Calculated properties

* amorphous InGaZnO4 of low density (5.24 g/cm³), In atom (bonded to 5 O at 2.03 to 2.35 Å), defect-free, quenched sample 2: HSE06 on r²SCAN geometries (remark: such values missed their lab check, which had only other elements; a learned potential made the glass) quadrupole coupling C_Q of ¹¹⁵In -254 MHz